First-principles data

crystal; space group; functional; result
Sr2SeS; P4/nmm; r²SCAN+rVV10; "shear modulus 33.2 GPa; Young's modulus 81.7 GPa; Poisson ratio 0.23; density 4.12 g/cm³; hydrostatic bulk modulus 50.1 GPa; universal anisotropy index 0.63"
BiSc3N2; P63/mmc; r²SCAN; "mean Bader basin volume (Bi) 31.3 Å³; mean Bader basin volume (Sc) 10.3 Å³; mean Bader basin volume (N) 15.3 Å³"
AgBi2SnSe4; P2/m; r²SCAN+rVV10; resistivity times mean free path along worst axis 37.5 ×10⁻¹⁶ Ω m²
Y2SCl4; C2/c, monoclinic; r²SCAN; "electron density of states mass 3.3 m_e; effective density of conduction states at 300 K 1.5e+20 per cm³; distance to the next conduction band 0.00 eV; hole mass 2.2 m_e; hole density of states mass 6.7 m_e; effective density of valence states at 300 K 4.4e+20 per cm³"
NaPbYCl6; P-31c, trigonal; r²SCAN+rVV10 shifted to the HSE06 gap; "refractive index at 589 nm (across c) 1.88; refractive index at 589 nm (along c) 1.86"
C14H11O4Rb; C2/c, monoclinic; r²SCAN+rVV10; "mean Bader basin volume (Rb) 26.2 Å³; mean Bader basin volume (H) 6.0 Å³; mean Bader basin volume (C) 10.2 Å³; mean Bader basin volume (O) 17.2 Å³"
MgZnIn2; R-3m; r²SCAN; "plasma frequency 7.66 eV; rms Fermi velocity 12.7 ×10⁵ m/s; resistivity times mean free path 11.2 ×10⁻¹⁶ Ω m²; lowest plasma frequency 6.01 eV; highest plasma frequency 8.37 eV; resistivity times mean free path along best axis 9.59 ×10⁻¹⁶ Ω m²"
SrAuSb; P-6m2, hexagonal; HSE; calculated band gap with spin-orbit coupling 0.00 eV
Sr2PtP; P21/m, monoclinic; r²SCAN+rVV10; resistivity times mean free path along worst axis 67.6 ×10⁻¹⁶ Ω m²
Ba4MgPu3O12; C2/m, monoclinic; r²SCAN+U; "energy above hull 19 meV/atom; density 7.80 g/cm³"
BaSrCuO3; C2/m; r²SCAN+U; "electrons per atom (filled shells, Ba 5p) 5.8; band centre from the valence band top (filled shells, Ba 5p) -11.30 eV; electrons per atom (filled shells, Cu 3d) 9.3; band centre from the valence band top (filled shells, Cu 3d) -3.90 eV; electrons per atom (filled shells, O 2p) 5.3; band centre from the valence band top (filled shells, O 2p) -1.98 eV"
La2CuSbS5; Ima2, orthorhombic; r²SCAN; distance to the next valence band 0.00 eV
CaFeOSe; Cmc21; r²SCAN; energy of formation -1.83 eV per atom
SrCuGa; P-62m, hexagonal; r²SCAN; "quadrupole coupling size (Ga) 10.2 MHz; highest NQR line (Ga) 5.17 MHz"
La2MgIr3Sn4; P-4m2; r²SCAN; mean interband ε2 from 800 to 2500 nm 33
Ba2AuInO4; P4/mmm; r²SCAN; bulk modulus 94 GPa
Zr4AgZn3; P4/mmm, tetragonal; r²SCAN; "absorption of a small sphere in water (400 to 700 nm) 15 μm²/μm³; absorption of a small sphere in water (700 to 1350 nm) 5.1 μm²/μm³"
NbVCoPt; Pmmm, orthorhombic; r²SCAN; "interband ε2 (0.5 eV) 74; interband ε2 (0.75 eV) 68; interband ε2 (1 eV) 54; interband ε2 (1.25 eV) 44; interband ε2 (1.5 eV) 40; interband ε2 (2 eV) 27"
Cs5CuO2Se; P4/mmm, tetragonal; r²SCAN+rVV10; "mean Bader basin volume (Cs) 37.8 Å³; mean Bader basin volume (Cu) 26.8 Å³; mean Bader basin volume (O) 16.5 Å³; mean Bader basin volume (Se) 51.0 Å³"
ZrIrSi; Pnma, orthorhombic; r²SCAN; resistivity times mean free path along worst axis 26.7 ×10⁻¹⁶ Ω m²
V4Zn2CN; P-3m1, trigonal; r²SCAN; energy of formation -0.60 eV per atom
Mo2MnSnN; P4/mmm, tetragonal; r²SCAN; "resistivity times mean free path along worst axis 12.8 ×10⁻¹⁶ Ω m²; spin polarisation of current 17 %"
YZn2Si2; I4/mmm, tetragonal; r²SCAN; "width of hyperbolic range 0.00 eV; mean interband ε2 from 800 to 2500 nm 29"
Y2IrZn; Amm2, orthorhombic; r²SCAN; "mean Bader basin volume (Y) 16.8 Å³; mean Bader basin volume (Ir) 32.4 Å³; mean Bader basin volume (Zn) 23.2 Å³"